At the r2SCAN meta-GGA level, O on N's site next to interstitial O in beta-Si3N4 in P63/m (charge -3, on the N site with 3 Si at 1.73 to 1.74 Å) (remark: such values missed their lab check) shows a N 1s initial-state CLS (binding-energy scale, perfect-crystal reference) of one atom at a distance of 2.6 Å from the defect centre of -2.15 eV, an initial-state N 1s core-level binding-energy shift relative to the perfect crystal (single atom 2.7 Å from the defect center, lower value of the 2 inequivalent sites at that distance) of -2.02 eV, an initial-state ΔEB(N 1s) w.r.t. perfect crystal (one atom at r = 2.7 Å from defect center, higher-valued of 2 site types at this r) of -1.66 eV, a N 1s initial-state CLS (binding-energy scale, perfect-crystal reference) of one atom at a distance of 2.8 Å from the defect centre of -2.48 eV, an initial-state N 1s core-level binding-energy shift relative to the perfect crystal (single atom 2.9 Å from the defect center, lower value of the 2 inequivalent sites at that distance) of -2.04 eV and an initial-state ΔEB(N 1s) w.r.t. perfect crystal (one atom at r = 2.9 Å from defect center, higher-valued of 2 site types at this r) of -1.88 eV.